Simulation summary

compound & symmetry & theory & volume [Å³ per atom] \\
\hline
Rb$_3$YCl$_6$ & R-3, no. 148 & HISS & 35.8 \\
Pt2Te2ClF3 & P1 & rVV10 & 20.7 \\